Computed values

crystal  case  method  remark  result
isolated slab with 8 metal-atom layers built from bulk ferroelectric Pca21 ZrO2 in the (110) orientation  bulk P along [001], 2 surface oxygen per face per 37 Å² cell replaced, each by 2 fluorine atoms  one-shot HSE06 on r²SCAN+rVV10 orbitals and geometries  not checked against measurements; the k-mesh can miss a band edge  E_ea relative to the bulk conduction-band edge (mean of both sides) 4.63 eV
a free-standing (001) film of 6 cation layers cut from antipolar orthorhombic (Pbca) HfO2  indexed on a 10.0 × 5.2 × 5.0 Å cell, at -3% biaxial strain, bare  one-shot HSE06 on r²SCAN+rVV10 orbitals and geometries  not checked against measurements; the k-mesh can miss a band edge  E_ea relative to the bulk conduction-band edge (mean of both sides) 1.98 eV
unsupported 5-cation-layer Hf0.5Zr0.5O2 (-101) slab cleaved from the monoclinic P21/c phase  alternating Hf and Zr planes, bare surfaces  r²SCAN+rVV10  not checked against measurements; the k-mesh can miss a band edge  electron affinity (EA) from the bulk conduction band minimum, higher-vacuum-level face 2.84 eV; electron affinity E_vac − E_C (bulk E_C, lower of the two faces' vacuum levels) 2.79 eV